Simulation summary

CoNiAl₂ (space group #123); r2SCAN meta-GGA (remark: without LO-TO splitting); ω_max(Γ): 392 cm⁻¹
Nb3W6Mo2 (space group C2/m), on the lattice of V3W6Mo2; r2SCAN+rVV10; density of states within about 0.4 eV of the Fermi energy: 0.406 states/eV per atom
KAg₃HfTe₄ (space group #215); HSE06 hybrid DFT; volume per atom: 36.2 A^3/atom
MnFe2Pt2Ni5 (space group P4/mmm); DFT (PBEsol); net magnetic moment μ: 1.17 μB/atom
ordered Cd₀.₂Zn₀.₈Se₀.₆Te₀.₄ (space group #8); DFT (PBEsol) (remark: without LO-TO splitting); ω_max(Γ): 212 cm⁻¹
FePt2Ga (space group I4/mmm); r2SCAN meta-GGA (remark: doubtful: it includes the strain energy of another functional's geometry); ΔE_f: -0.47 eV atom⁻¹
InAl4P4Sb (space group R3m), +3% biaxial strain in the (0001) plane; PET-OMAD-S (machine-learned potential); volume per atom: 23.9 A^3/atom
In2Al2STe3 (space group P3m1), +2% biaxial strain in the (0001) plane; MACE-MPA-0+D3(BJ) (machine-learned potential); volume per atom: 31.6 A^3/atom